We ran r²SCAN on an O atom (bonded to 1 In, 1 Ga and 1 Zn at 1.87 to 2.01 Å) in low-density a-InGaZnO<sub>4</sub> model with ρ = 5.53 g·cm⁻³ (melt-quench model no. 4, without defects) (remark: such values missed their lab check; a learned potential made the glass) and found that its quadrupole coupling C_Q of ¹⁷O is 5.74 MHz and its field-gradient asymmetry η is 0.17.